Calculations on thallium bismuth disulfide (TlBiS₂) in R3̄m (+1.5% biaxial strain in the (0001) plane) with PBE yield a lowest ω_opt(Γ) (< 0 if imaginary) of 38.11 cm⁻¹.